According to PBE0-D3(BJ)//ωB97X-D3(BJ), the gas-phase dissociative ionization e⁻ + SiMe2(NH2) → SiMe2⁺ + NH2 + 2 e⁻ (remark: not checked against measurements) has an E_th (thermochemical, 0 K) of 11.10 eV.

At the CCSD(T)//ωB97X-D3(BJ) level, the gas-phase dissociative ionization e⁻ + SiH3(OSiMe3) → SiH3 + OSiMe3⁺ (rearranged) + 2 e⁻ (remark: not checked against measurements) shows an E_th (thermochemical, 0 K) of 11.57 eV.

According to CCSD(T)//ωB97X-D3(BJ), the gas-phase dissociative electron attachment e⁻ + ZnMe2 → ZnMe + CH3⁻ (remark: not checked against measurements) has an E_th (thermochemical, 0 K) of 3.18 eV.

At the r²SCAN-D4//ωB97X-D3(BJ) level, the gas-phase dissociative ionization e⁻ + MoCl3(PMe3)2 → MoCl3(PMe3) + PMe3⁺ + 2 e⁻ (remark: not checked against measurements; a ground state's spin is unsure) shows an E_th (thermochemical, 0 K) of 8.99 eV.

According to ωB97M-V//ωB97X-D3(BJ), the electron-induced heterolytic cleavage PbI3 → PbI2⁺ + I⁻ with isomerization of the cation in the gas phase (remark: not checked against measurements) has an E_th (thermochemical, 0 K) of 6.20 eV.

At the r²SCAN-D4//ωB97X-D3(BJ) level, the gas-phase dissociative ionization e⁻ + Si(OMe)2(OiPr) → Si(OMe)2⁺ + OiPr + 2 e⁻ (remark: not checked against measurements) shows an E_th (thermochemical, 0 K) of 11.25 eV.

At the PBE0-D3(BJ)//ωB97X-D3(BJ) level, the dissociative (e,2e) reaction of gas-phase AlH2(SiH3) leading to neutral AlH(SiH3) and the H⁺ ion (remark: not checked against measurements) shows an E_th (thermochemical, 0 K) of 16.93 eV.

According to B2GP-PLYP-D3(BJ)//ωB97X-D3(BJ), the dissociative (e,2e) reaction of gas-phase FeOBr leading to neutral FeBr and the O⁺ ion (remark: not checked against measurements; a ground state's spin is unsure) has an E_th (thermochemical, 0 K) of 18.31 eV.

At the B2GP-PLYP-D3(BJ)//ωB97X-D3(BJ) level, the gas-phase dissociative ionization e⁻ + Mo(cod) → Mo⁺ + cod + 2 e⁻ (cod: 1,5-cyclooctadiene) (remark: not checked against measurements) shows an E_th (thermochemical, 0 K) of 9.00 eV.

According to ωB97M-V//ωB97X-D3(BJ), the gas-phase dissociative ionization e⁻ + SiH(NEt2)2 → Si(NEt2)2 + H⁺ + 2 e⁻ (remark: not checked against measurements) has an E_th (thermochemical, 0 K) of 15.23 eV.

According to B2GP-PLYP-D3(BJ)//ωB97X-D3(BJ), the gas-phase dissociative ionization e⁻ + FeBr2(CO)2 → FeBr(CO)2⁺ + Br + 2 e⁻ (remark: not checked against measurements) has an E_th (thermochemical, 0 K) of 10.50 eV.

At the ωB97M-V//ωB97X-D3(BJ) level, dissociative electron ionisation of an isolated TiCl4(AsH3) molecule into TiCl4⁺, neutral AsH3 and 2 outgoing electrons (remark: not checked against measurements) shows an E_th (thermochemical, 0 K) of 11.33 eV.